Relaxed structures from a DFT study of these cases:
- P on Si's site with added H near the interface of SiO2 on Si(001) (model 3)
- P on Si's site near the interface of SiO2 on Si(001) (model 3)

They can include metastable forms and reference structures, such as a clean host or a free molecule. Learned potentials proposed many of the starting structures, and made any amorphous part.

A periodic cell (H7O69PSi132, charge +1, net moment 1 μB), relaxed in r2SCAN:
209
Lattice="10.8886 0 0 0 10.8886 0 0.5359 0.1607 30.0152" pbc="T T T"
O 2.831 8.178 0.149
O 8.33 2.701 0.235
Si 4.417 4.098 0.617
Si 1.674 7.088 0.591
Si 3.949 9.303 0.614
Si 1.299 1.266 0.7
Si 9.163 9.089 0.731
Si 7.263 1.555 0.757
Si 9.448 3.765 0.819
Si 7.471 7.365 0.758
Si 2.834 5.396 1.834
Si 5.594 8.197 1.931
Si 2.848 0.022 1.959
Si 5.692 2.763 2.046
Si 8.338 5.506 1.963
Si 0.111 8.194 1.961
Si 8.328 10.84 2.078
Si 0.055 2.597 2.158
Si 4.246 1.374 3.315
Si 1.506 4.058 3.294
Si 4.234 6.749 3.251
Si 1.479 9.555 3.339
Si 6.998 4.149 3.399
Si 9.735 6.776 3.365
Si 6.875 9.553 3.382
Si 9.643 1.262 3.518
Si 2.872 8.14 4.633
Si 5.575 0.031 4.73
Si 2.871 2.724 4.679
Si 0.177 5.397 4.704
Si 5.567 5.456 4.714
Si 8.3 8.156 4.677
Si 8.305 2.73 4.774
Si 0.164 10.839 4.804
Si 1.528 6.767 6.032
Si 4.232 9.512 6.028
Si 1.511 1.37 6.083
Si 6.922 1.373 6.118
Si 4.218 4.08 6.068
Si 9.698 4.079 6.107
Si 6.944 6.816 6.065
Si 9.645 9.493 6.096
Si 2.87 5.443 7.438
Si 8.288 5.445 7.433
Si 11.01 8.09 7.379
Si 5.58 8.16 7.436
Si 2.914 10.897 7.374
Si 0.154 2.714 7.465
Si 5.566 2.739 7.452
Si 8.31 10.881 7.458
Si 1.74 9.273 8.552
Si 4.21 1.366 8.789
Si 9.592 1.429 8.82
Si 1.501 4.09 8.804
Si 6.933 4.097 8.813
Si 4.239 6.793 8.814
Si 9.66 6.788 8.807
Si 6.92 9.54 8.817
H 0.769 10.174 9.476
P 8.285 8.156 10.13
Si 2.867 2.731 10.164
Si 8.258 2.762 10.204
Si 11.015 5.426 10.178
Si 5.602 5.451 10.16
Si 2.897 8.13 10.186
Si 5.55 10.928 10.177
Si 10.751 0.235 10.415
Si 4.236 4.098 11.546
Si 1.494 6.776 11.521
Si 6.955 6.831 11.532
Si 4.173 9.601 11.529
Si 1.513 1.415 11.582
Si 6.858 1.417 11.558
Si 9.664 4.092 11.562
Si 9.535 9.486 11.561
Si 10.942 8.077 12.834
Si 5.573 8.25 12.819
Si 11.043 2.745 12.913
Si 2.893 5.457 12.901
Si 8.325 5.476 12.926
Si 8.14 10.848 12.854
Si 5.542 2.784 12.999
Si 2.834 10.931 12.962
Si 9.581 1.308 14.076
Si 1.404 9.446 14.129
Si 4.28 6.891 14.2
Si 1.546 4.091 14.268
Si 6.95 4.178 14.345
Si 6.837 9.537 14.31
Si 4.179 1.425 14.399
Si 9.645 6.809 14.357
Si 10.867 10.759 15.404
Si 8.357 2.681 15.532
Si 2.801 8.178 15.507
Si 11.076 5.411 15.627
Si 5.756 5.772 15.665
Si 8.244 8.214 15.665
Si 5.531 10.916 15.718
Si 3.031 2.992 15.781
O 1.056 0.905 16.08
Si 10.091 3.645 16.796
Si 7.237 1.166 16.942
Si 4.205 4.647 16.887
Si 1.775 6.584 16.905
Si 3.955 9.629 16.915
Si 9.388 9.777 16.933
Si 0.809 2.007 17.248
O 2.322 2.613 17.265
Si 6.902 7.142 17.272
O 3 5.63 17.434
O 8.327 10.93 17.442
H 3.022 10.537 17.638
O 6.728 2.017 18.233
O 5.001 4.034 18.163
H 9.674 4.011 18.16
O 1.068 7.256 18.204
O 9.966 9.012 18.26
Si 5.357 8.54 18.397
O 11.176 1.19 18.539
Si 6.295 3.424 18.907
O 7.545 4.467 18.907
O 9.556 6.444 18.94
Si 10.606 7.691 18.97
Si 7.982 6.028 19.143
O 5.966 9.829 19.232
O 4.77 7.507 19.535
Si 10.913 1.22 20.137
O 5.835 3.138 20.408
O 9.324 1.16 20.498
O 11.031 8.116 20.467
O 0.669 2.593 20.654
O 7.719 6.324 20.727
Si 5.647 10.4 20.727
O 0.7 10.76 20.745
O 4.67 0.793 20.762
O 3.251 2.949 21.031
Si 4.56 7.659 21.146
Si 4.715 2.338 21.253
O 1.587 4.955 21.392
Si 10.937 9.43 21.412
O 7.041 10.872 21.364
O 3.035 7.252 21.482
O 4.915 9.196 21.536
Si 8.595 0.243 21.634
Si 1.771 3.336 21.567
O 9.358 9.705 21.667
O 5.52 6.677 21.987
Si 7.015 6.102 22.182
Si 2.329 6.058 22.316
O 6.99 4.542 22.638
O 5.219 2.506 22.784
O 0.804 9.158 22.802
O 8.742 0.972 23.057
O 1.488 2.82 23.067
O 3.475 5.232 23.108
O 1.343 6.676 23.428
O 7.728 6.953 23.36
Si 6.213 3.491 23.611
H 1.948 3.219 23.814
Si 0.678 8.045 23.965
O 10.032 7.736 24.269
Si 8.094 1.2 24.512
O 7.215 2.559 24.469
Si 3.921 5.109 24.647
O 5.345 4.36 24.667
Si 8.594 7.202 24.704
O 7.192 10.788 24.918
O 2.752 4.189 25.306
O 4.04 6.563 25.329
O 1.383 8.583 25.296
O 9.324 1.414 25.54
O 8.733 5.794 25.513
O 7.96 8.344 25.672
O 5.445 8.814 25.717
H 2.846 10.579 25.845
Si 6.892 9.537 25.915
O 0.768 2.67 26.161
Si 4.551 7.647 26.421
Si 2.165 9.421 26.433
Si 10.166 2.219 26.649
Si 2.047 3.548 26.609
O 9.37 3.595 26.995
Si 8.982 5.174 26.987
O 3.267 8.392 27.073
O 3.132 2.598 27.335
O 5.308 4.134 27.418
O 6.944 10.158 27.421
O 5.412 6.817 27.528
O 1.113 9.953 27.548
O 1.648 4.764 27.589
O 5.393 1.427 27.731
O 10.196 6.017 27.688
O 7.619 5.351 27.833
O 10.366 1.182 27.89
Si 4.585 2.799 28.005
Si 6.035 5.43 28.091
Si 6.167 0.21 28.48
Si 0.592 5.516 28.546
Si 11.039 10.752 28.566
O 9.934 9.721 29.172
O 1.388 6.717 29.283
H 7.722 7.285 29.342
O 5.11 10.176 29.295
O 7.225 0.904 29.482
O 4.436 3.087 29.598
O 10.928 4.442 29.615
H 2.358 2.372 29.727
O 5.776 5.345 29.701
O 0.972 0.307 29.887

A periodic cell (H7O69PSi132), relaxed in r2SCAN:
209
Lattice="10.8886 0 0 0 10.8886 0 0.5359 0.1607 30.0152" pbc="T T T"
O 2.806 8.2 0.146
O 8.315 2.713 0.239
Si 4.391 4.114 0.633
Si 1.65 7.109 0.599
Si 3.929 9.32 0.619
Si 1.282 1.296 0.715
Si 9.133 9.111 0.749
Si 7.246 1.568 0.766
Si 9.428 3.786 0.825
Si 7.442 7.391 0.77
Si 2.808 5.42 1.845
Si 5.566 8.219 1.949
Si 2.834 0.045 1.958
Si 5.671 2.772 2.047
Si 8.319 5.531 1.963
Si 0.084 8.215 1.967
Si 8.295 10.859 2.103
Si 10.925 2.632 2.172
Si 4.224 1.393 3.328
Si 1.48 4.099 3.326
Si 4.207 6.767 3.264
Si 1.458 9.578 3.33
Si 6.98 4.167 3.383
Si 9.705 6.803 3.381
Si 6.835 9.576 3.413
Si 9.629 1.285 3.523
Si 2.834 8.161 4.638
Si 2.851 2.747 4.692
Si 0.153 5.447 4.745
Si 5.552 5.463 4.703
Si 8.27 8.18 4.699
Si 5.526 0.052 4.771
Si 8.289 2.763 4.763
Si 0.155 10.855 4.799
Si 1.498 1.387 6.09
Si 6.898 1.428 6.109
Si 4.202 4.104 6.075
Si 9.675 4.1 6.123
Si 1.503 6.826 6.087
Si 6.901 6.823 6.064
Si 4.145 9.538 6.061
Si 9.635 9.525 6.096
Si 8.312 0.073 7.412
Si 2.853 5.458 7.45
Si 8.263 5.468 7.44
Si 5.504 8.162 7.398
Si 10.999 8.18 7.448
Si 2.834 10.907 7.448
Si 0.142 2.729 7.468
Si 5.543 2.757 7.463
H 8.14 8.32 7.795
Si 7.134 9.332 8.617
Si 4.245 1.331 8.804
Si 9.652 1.381 8.832
Si 1.51 4.081 8.814
Si 6.944 4.088 8.816
Si 4.204 6.822 8.825
Si 9.619 6.832 8.805
Si 1.482 9.527 8.805
Si 5.66 10.823 10.073
Si 2.891 2.708 10.161
Si 8.285 2.728 10.205
Si 11.015 5.437 10.15
Si 5.606 5.468 10.166
P 8.316 8.117 10.248
Si 2.846 8.191 10.188
Si 11.003 10.865 10.168
Si 1.518 1.343 11.52
Si 6.857 1.365 11.516
Si 4.257 4.086 11.54
Si 9.686 4.082 11.546
Si 1.507 6.764 11.515
Si 9.631 9.482 11.542
Si 4.226 9.606 11.494
Si 6.969 6.803 11.584
Si 5.578 8.24 12.825
Si 8.195 10.843 12.816
Si 11.066 2.703 12.864
Si 2.912 5.443 12.892
Si 8.346 5.435 12.943
Si 10.976 8.063 12.852
Si 2.87 10.915 12.937
Si 5.575 2.758 12.977
Si 9.608 1.297 14.066
Si 1.447 9.433 14.127
Si 1.57 4.049 14.234
Si 4.293 6.878 14.205
Si 6.97 4.143 14.349
Si 6.891 9.522 14.276
Si 4.208 1.408 14.379
Si 9.671 6.784 14.356
Si 10.895 10.74 15.389
Si 8.386 2.662 15.532
Si 2.824 8.165 15.52
Si 11.111 5.379 15.607
Si 5.775 5.751 15.658
Si 8.269 8.191 15.658
Si 5.582 10.904 15.687
Si 3.055 2.969 15.763
O 1.075 0.879 16.094
Si 10.116 3.631 16.791
Si 7.273 1.146 16.935
Si 4.226 4.624 16.874
Si 1.8 6.558 16.901
Si 4.002 9.626 16.893
Si 9.415 9.755 16.919
Si 0.832 1.995 17.244
O 2.346 2.597 17.255
Si 6.916 7.128 17.265
O 3.024 5.606 17.437
O 8.357 10.905 17.446
H 3.086 10.552 17.616
O 6.762 1.993 18.235
O 5.02 4.001 18.152
H 9.707 4.004 18.158
O 1.083 7.21 18.21
O 10 8.994 18.251
Si 5.378 8.534 18.387
O 11.207 1.192 18.552
Si 6.318 3.402 18.895
O 7.562 4.452 18.912
O 9.566 6.431 18.952
Si 10.625 7.671 18.964
Si 7.989 6.019 19.136
O 5.991 9.815 19.241
O 4.765 7.513 19.528
Si 10.925 1.215 20.14
O 5.853 3.12 20.4
O 9.334 1.155 20.498
O 11.047 8.106 20.464
O 0.673 2.584 20.68
O 7.721 6.318 20.725
Si 5.656 10.393 20.725
O 4.673 0.784 20.761
O 0.706 10.753 20.755
O 3.262 2.951 21.017
Si 4.559 7.659 21.136
Si 4.724 2.332 21.24
O 1.591 4.951 21.406
Si 10.94 9.418 21.407
O 7.043 10.876 21.373
O 3.034 7.254 21.484
O 4.92 9.193 21.539
Si 8.602 0.236 21.629
Si 1.787 3.332 21.573
O 9.359 9.694 21.656
O 5.514 6.67 21.974
Si 7.01 6.102 22.173
Si 2.333 6.061 22.322
O 6.985 4.544 22.637
O 5.216 2.506 22.776
O 0.794 9.151 22.807
O 8.755 0.96 23.057
O 1.53 2.811 23.077
O 3.482 5.237 23.112
O 1.351 6.678 23.44
O 7.709 6.957 23.359
Si 6.208 3.489 23.605
H 1.977 3.229 23.821
Si 0.667 8.04 23.971
O 10.02 7.715 24.259
Si 8.097 1.199 24.506
O 7.218 2.557 24.453
O 5.341 4.351 24.668
Si 3.923 5.112 24.652
Si 8.577 7.202 24.703
O 7.188 10.793 24.912
O 2.745 4.204 25.31
O 4.047 6.568 25.328
O 1.348 8.586 25.312
O 9.323 1.42 25.536
O 8.702 5.797 25.516
O 7.955 8.356 25.666
O 5.438 8.823 25.72
H 2.815 10.58 25.848
Si 6.884 9.548 25.917
O 0.756 2.69 26.16
Si 4.544 7.655 26.424
Si 2.14 9.423 26.446
Si 2.036 3.564 26.615
Si 10.157 2.229 26.651
O 9.351 3.601 26.989
Si 8.965 5.181 26.992
O 3.252 8.393 27.066
O 3.122 2.61 27.331
O 5.295 4.146 27.421
O 6.935 10.178 27.416
O 5.406 6.827 27.531
O 1.638 4.78 27.592
O 1.099 9.956 27.569
O 5.378 1.44 27.74
O 10.187 6.026 27.674
O 7.607 5.357 27.844
O 10.359 1.192 27.885
Si 4.571 2.813 28.014
Si 6.022 5.44 28.105
Si 6.157 0.222 28.487
Si 0.576 5.53 28.55
Si 11.023 10.766 28.584
O 9.909 9.747 29.185
O 1.368 6.734 29.282
O 5.101 10.177 29.29
H 7.688 7.319 29.352
O 7.219 0.915 29.481
O 4.409 3.109 29.6
O 10.901 4.452 29.604
H 2.331 2.395 29.729
O 5.754 5.357 29.709
O 0.952 0.337 29.898

A periodic cell (H7O69PSi132), relaxed in r2SCAN:
209
Lattice="10.8886 0 0 0 10.8886 0 0.5359 0.1607 30.0152" pbc="T T T"
O 8.328 2.711 0.244
O 2.82 8.199 0.15
Si 4.41 4.118 0.639
Si 1.667 7.108 0.61
Si 3.941 9.32 0.625
Si 1.296 1.294 0.718
Si 7.255 1.571 0.775
Si 9.442 3.781 0.83
Si 7.463 7.392 0.773
Si 9.155 9.111 0.756
Si 2.831 5.422 1.858
Si 5.583 8.217 1.948
Si 2.844 0.043 1.968
Si 8.338 5.531 1.964
Si 0.111 8.219 1.981
Si 5.688 2.785 2.063
Si 8.305 10.855 2.103
Si 0.051 2.624 2.177
Si 4.237 1.394 3.328
Si 1.497 4.094 3.324
Si 4.229 6.776 3.281
Si 6.995 4.189 3.401
Si 9.727 6.798 3.379
Si 1.487 9.576 3.361
Si 6.849 9.571 3.414
Si 9.636 1.278 3.524
Si 2.867 2.748 4.693
Si 0.176 5.446 4.74
Si 5.576 5.491 4.739
Si 2.882 8.173 4.678
Si 8.285 8.165 4.694
Si 5.533 0.043 4.765
Si 8.3 2.761 4.759
Si 0.158 10.855 4.811
Si 1.512 1.384 6.087
Si 6.912 1.409 6.087
Si 4.217 4.111 6.076
Si 9.698 4.091 6.104
Si 1.523 6.823 6.085
Si 6.931 6.855 6.116
Si 4.235 9.517 6.12
Si 9.636 9.503 6.097
Si 8.316 0.056 7.396
Si 5.555 2.747 7.449
Si 8.285 5.436 7.43
Si 2.838 10.883 7.432
Si 0.162 2.736 7.464
Si 2.889 5.484 7.459
Si 11.003 8.154 7.455
Si 5.685 8.27 7.551
Si 4.161 1.395 8.773
Si 9.667 1.376 8.8
Si 1.523 4.102 8.802
Si 6.943 4.077 8.812
Si 9.683 6.73 8.813
Si 4.261 6.856 8.813
Si 1.482 9.519 8.801
Si 7.1 9.739 9.009
P 8.33 8.025 10.145
H 8.054 10.492 10.069
Si 10.996 10.859 10.149
Si 5.469 0.093 10.169
Si 2.851 2.732 10.168
Si 8.281 2.707 10.187
Si 5.591 5.445 10.156
Si 11.039 5.399 10.18
Si 2.845 8.173 10.172
Si 1.501 1.33 11.514
Si 4.24 4.084 11.541
Si 9.67 4.058 11.547
Si 1.506 6.765 11.521
Si 6.979 6.769 11.535
Si 9.575 9.464 11.451
Si 4.169 9.59 11.524
Si 6.842 1.402 11.553
Si 10.939 8.07 12.807
Si 5.595 8.228 12.791
Si 8.176 10.816 12.783
Si 11.053 2.683 12.865
Si 2.905 5.441 12.892
Si 8.335 5.426 12.936
Si 5.553 2.779 12.996
Si 2.834 10.912 12.959
Si 9.586 1.271 14.048
Si 1.408 9.417 14.118
Si 1.559 4.041 14.227
Si 4.296 6.878 14.185
Si 9.666 6.781 14.335
Si 6.883 9.514 14.264
Si 4.191 1.404 14.382
Si 6.957 4.151 14.356
Si 10.873 10.732 15.387
Si 8.371 2.647 15.514
Si 2.814 8.158 15.495
Si 11.097 5.374 15.592
Si 8.262 8.182 15.645
Si 5.763 5.756 15.66
Si 5.568 10.893 15.677
Si 3.043 2.965 15.762
O 1.056 0.875 16.083
Si 10.099 3.624 16.771
Si 7.255 1.14 16.925
Si 4.212 4.624 16.871
Si 1.788 6.554 16.883
Si 3.986 9.615 16.88
Si 9.395 9.751 16.914
Si 0.815 1.992 17.233
O 2.329 2.592 17.25
Si 6.91 7.129 17.261
O 3.007 5.602 17.431
O 8.334 10.897 17.442
H 3.069 10.541 17.603
H 9.678 3.997 18.134
O 6.745 1.995 18.221
O 5.008 4.006 18.151
O 1.07 7.22 18.185
O 9.977 8.991 18.248
Si 5.367 8.532 18.381
O 11.191 1.193 18.544
Si 6.306 3.402 18.888
O 7.551 4.452 18.909
O 9.562 6.424 18.945
Si 10.615 7.669 18.952
Si 7.984 6.017 19.132
O 5.973 9.818 19.233
O 4.763 7.508 19.526
Si 10.919 1.213 20.134
O 5.847 3.115 20.394
O 9.33 1.154 20.498
O 11.045 8.102 20.45
O 0.671 2.58 20.677
O 7.722 6.318 20.722
Si 5.65 10.39 20.722
O 0.703 10.75 20.742
O 4.668 0.78 20.766
O 3.259 2.948 21.02
Si 4.559 7.654 21.133
Si 4.721 2.33 21.241
O 1.589 4.947 21.407
Si 10.939 9.414 21.394
O 7.041 10.868 21.366
O 3.034 7.248 21.483
O 4.918 9.188 21.537
Si 8.599 0.23 21.626
Si 1.782 3.327 21.572
O 9.359 9.689 21.649
O 5.516 6.668 21.974
Si 7.013 6.101 22.171
Si 2.332 6.057 22.322
O 6.989 4.542 22.632
O 5.218 2.506 22.775
O 0.798 9.147 22.792
O 8.753 0.95 23.056
O 1.522 2.808 23.077
O 3.481 5.234 23.114
O 1.349 6.676 23.438
O 7.712 6.953 23.36
Si 6.212 3.489 23.602
H 1.973 3.221 23.82
Si 0.67 8.044 23.962
O 10.021 7.728 24.255
O 7.222 2.557 24.45
Si 8.101 1.199 24.506
O 5.347 4.352 24.666
Si 3.928 5.112 24.652
Si 8.582 7.206 24.702
O 7.193 10.796 24.922
O 2.755 4.203 25.316
O 4.055 6.569 25.326
O 1.357 8.594 25.299
O 9.33 1.427 25.531
O 8.722 5.803 25.518
O 7.957 8.355 25.668
O 5.441 8.828 25.728
H 2.827 10.58 25.847
Si 6.89 9.55 25.924
O 0.765 2.691 26.167
Si 4.548 7.655 26.425
Si 2.146 9.425 26.439
Si 2.045 3.566 26.621
Si 10.163 2.232 26.651
O 9.36 3.605 26.992
Si 8.976 5.185 26.995
O 3.252 8.391 27.063
O 3.129 2.615 27.344
O 5.303 4.149 27.424
O 6.942 10.178 27.425
O 5.408 6.83 27.534
O 1.646 4.786 27.594
O 1.101 9.957 27.558
O 5.386 1.442 27.741
O 10.194 6.027 27.688
O 7.614 5.364 27.84
O 10.36 1.19 27.884
Si 4.581 2.816 28.02
Si 6.03 5.443 28.105
Si 6.163 0.226 28.493
Si 0.586 5.53 28.559
Si 11.034 10.768 28.58
O 9.927 9.746 29.192
O 1.379 6.729 29.298
O 5.106 10.184 29.296
H 7.712 7.321 29.353
O 7.219 0.923 29.491
O 4.43 3.111 29.608
O 10.916 4.445 29.61
H 2.355 2.4 29.744
O 5.769 5.361 29.711
O 0.973 0.342 29.886

A periodic cell (H7O69PSi132), relaxed in r2SCAN:
209
Lattice="10.8886 0 0 0 10.8886 0 0.5359 0.1607 30.0152" pbc="T T T"
O 2.839 8.172 0.142
O 8.344 2.684 0.238
Si 4.424 4.09 0.62
Si 1.685 7.081 0.597
Si 3.958 9.296 0.615
Si 1.311 1.265 0.704
Si 9.171 9.071 0.728
Si 7.271 1.543 0.762
Si 9.459 3.752 0.825
Si 7.488 7.349 0.751
Si 2.849 5.391 1.837
Si 5.616 8.19 1.919
Si 2.856 0.014 1.961
Si 5.699 2.753 2.047
Si 8.351 5.493 1.964
Si 0.122 8.186 1.962
Si 8.323 10.813 2.074
Si 0.072 2.595 2.165
Si 4.274 6.741 3.236
Si 4.253 1.366 3.323
Si 1.519 4.064 3.307
Si 1.492 9.542 3.342
Si 7.014 4.133 3.397
Si 9.743 6.769 3.368
Si 6.868 9.544 3.401
Si 9.66 1.222 3.493
Si 2.921 8.133 4.607
Si 2.882 2.719 4.687
Si 8.32 2.679 4.737
Si 0.196 5.409 4.719
Si 5.595 5.452 4.716
Si 8.307 8.147 4.683
Si 0.169 10.817 4.81
Si 5.559 10.91 4.762
Si 1.592 6.791 6.01
Si 1.526 1.35 6.081
Si 6.94 1.359 6.124
Si 9.71 4.02 6.053
Si 4.244 4.077 6.065
Si 6.971 6.803 6.083
Si 4.212 9.502 6.073
Si 9.66 9.46 6.112
Si 2.892 5.436 7.434
Si 8.339 5.375 7.371
Si 0.223 8.111 7.364
Si 2.858 10.872 7.442
Si 0.164 2.692 7.453
Si 5.586 2.738 7.457
Si 5.598 8.159 7.452
Si 8.318 10.859 7.472
Si 9.893 6.587 8.613
Si 4.186 1.396 8.787
Si 9.657 1.363 8.827
Si 1.553 4.039 8.792
Si 6.968 4.099 8.803
Si 4.22 6.817 8.819
Si 1.476 9.508 8.787
Si 6.84 9.618 8.845
H 9.032 7.481 9.486
Si 0.212 5.355 10.139
Si 5.5 0.091 10.171
Si 2.877 2.721 10.179
Si 8.289 2.735 10.194
Si 5.611 5.471 10.158
Si 2.839 8.189 10.174
Si 10.996 10.854 10.16
P 7.847 8.576 10.534
Si 1.483 1.355 11.521
Si 4.243 4.117 11.545
Si 9.674 4.106 11.53
Si 1.489 6.775 11.502
Si 4.165 9.605 11.533
Si 6.863 1.423 11.557
Si 6.867 6.86 11.606
Si 9.569 9.575 11.568
Si 10.917 8.078 12.804
Si 11.032 2.727 12.867
Si 2.889 5.476 12.899
Si 8.323 5.49 12.9
Si 5.504 8.245 12.882
Si 8.192 10.916 12.88
Si 5.55 2.8 12.995
Si 2.819 10.939 12.954
Si 9.56 1.393 14.127
Si 1.368 9.46 14.111
Si 1.544 4.071 14.224
Si 6.945 4.212 14.34
Si 9.642 6.81 14.345
Si 4.201 6.927 14.258
Si 6.858 9.549 14.279
Si 4.18 1.43 14.384
Si 10.845 10.788 15.39
Si 2.733 8.217 15.549
Si 8.342 2.75 15.584
Si 11.085 5.401 15.596
Si 5.727 5.794 15.657
Si 8.239 8.218 15.657
Si 5.549 10.925 15.696
Si 3.027 2.997 15.76
O 1.06 0.889 16.102
Si 10.101 3.674 16.823
Si 7.232 1.181 16.944
Si 4.192 4.653 16.875
Si 1.754 6.583 16.91
Si 3.959 9.658 16.908
Si 9.38 9.786 16.92
Si 0.809 2.015 17.243
O 2.32 2.624 17.253
Si 6.883 7.151 17.259
O 2.991 5.638 17.433
O 8.322 10.94 17.444
H 3.076 10.595 17.657
O 4.98 4.025 18.155
H 9.761 4.067 18.205
O 1.038 7.207 18.23
O 9.973 9.023 18.25
O 6.708 2.002 18.256
Si 5.349 8.55 18.387
O 11.185 1.211 18.552
Si 6.275 3.423 18.899
O 7.528 4.464 18.899
O 9.518 6.463 18.951
Si 10.582 7.694 18.968
Si 7.946 6.033 19.129
O 5.966 9.83 19.238
O 4.76 7.52 19.536
Si 10.902 1.228 20.139
O 5.813 3.156 20.408
O 9.311 1.162 20.494
O 11.009 8.124 20.467
O 0.644 2.599 20.684
O 7.685 6.318 20.721
Si 5.638 10.406 20.724
O 4.661 0.8 20.76
O 0.686 10.769 20.754
O 3.233 2.947 21.045
Si 4.55 7.67 21.142
Si 4.703 2.344 21.25
O 1.575 4.961 21.401
Si 10.924 9.435 21.411
O 7.027 10.88 21.375
O 3.024 7.26 21.483
O 4.902 9.207 21.541
Si 8.583 0.25 21.633
Si 1.755 3.342 21.581
O 9.347 9.713 21.68
O 5.502 6.689 21.997
Si 6.995 6.104 22.178
Si 2.323 6.065 22.317
O 6.973 4.545 22.641
O 5.21 2.504 22.783
O 0.798 9.162 22.799
O 8.734 0.987 23.054
O 1.478 2.835 23.087
O 3.47 5.235 23.106
O 1.345 6.682 23.437
O 7.717 6.949 23.358
Si 6.201 3.489 23.611
H 1.942 3.241 23.827
Si 0.671 8.051 23.963
O 10.023 7.737 24.252
Si 8.088 1.204 24.511
O 7.204 2.56 24.472
Si 3.912 5.111 24.645
O 5.332 4.355 24.668
Si 8.589 7.2 24.697
O 7.19 10.787 24.913
O 2.74 4.195 25.302
O 4.035 6.565 25.325
O 1.362 8.591 25.301
O 9.32 1.416 25.537
O 8.74 5.795 25.508
O 7.959 8.344 25.666
O 5.444 8.812 25.715
H 2.846 10.574 25.83
Si 6.891 9.538 25.913
O 0.767 2.665 26.162
Si 4.549 7.646 26.419
Si 2.161 9.426 26.431
Si 10.164 2.217 26.65
Si 2.045 3.546 26.609
O 9.369 3.596 26.987
Si 8.986 5.175 26.984
O 3.262 8.392 27.064
O 3.139 2.597 27.321
O 5.311 4.131 27.41
O 6.945 10.159 27.415
O 5.409 6.813 27.523
O 1.122 9.968 27.549
O 1.65 4.761 27.588
O 5.394 1.423 27.722
O 10.202 6.014 27.685
O 7.618 5.353 27.82
O 10.36 1.178 27.886
Si 4.589 2.796 28
Si 6.035 5.426 28.089
Si 6.169 0.21 28.48
Si 0.595 5.51 28.551
Si 11.039 10.754 28.573
O 9.94 9.713 29.166
O 1.395 6.709 29.284
H 7.739 7.269 29.334
O 5.111 10.172 29.288
O 7.229 0.908 29.473
O 4.439 3.085 29.589
O 10.927 4.429 29.605
H 2.368 2.357 29.716
O 5.782 5.336 29.696
O 0.964 0.317 29.892
